DFT results

Within r2SCAN, cubic Sc2NiPt (space group Fm-3m, #225) is found to have a heat of formation of -0.91 eV atom⁻¹.